DFT results

orthorhombic ordered Ga₀.₂₅Al₀.₇₅Sb₀.₂₅P₀.₂₅As₀.₅ (space group No. 44), Imm2 site ordering, fraction of unlike pairs = 100% by DD-r2SCANH => theoretical band gap 1.37 eV
trigonal CoNi₂In₃ (space group No. 164) by PBEsol => elastic constant C13 87.73 GPa, elastic constant C33 236.6 GPa, elastic constant C44 31.72 GPa, largest spin moment on one atom 0.530 μB, Poisson's ratio (Hill average) 0.376, longitudinal speed of sound in a polycrystal 4.394 km/s
TiGeO4 (space group I41/amd) by PBEsol (remark: doubtful) => electron effective mass 2.58 m_e
tetragonal Rb₂MgH₄ (space group No. 139) by r²SCAN => formation energy -0.33 eV/atom
orthorhombic YbCuIn₂ (space group No. 63) by MACE-MPA-0 (machine-learned potential) => bulk modulus 53 GPa
tetragonal ordered Sn₀.₁Ge₀.₃Si₀.₆ (space group No. 119) by GFN1-xTB (tight binding) => bulk modulus 77 GPa
tetragonal CoRh₄Ni₂Cu (space group No. 99) by PBEsol => lowest optical phonon at the zone centre (negative if imaginary) 75.80 cm⁻¹
TiWS2Se2 (space group P-3m1), -0.5% biaxial strain in the (0001) plane by GFN1-xTB (tight binding) (remark: doubtful: it relaxed to a cell whose proportions differ from the given one's by over 8%) => density of states within about 0.4 eV of the Fermi level 0.610 states/eV per atom, energy relative to the unstrained cell 0.412 meV/atom, mean in-plane stress, positive in tension -0.886 GPa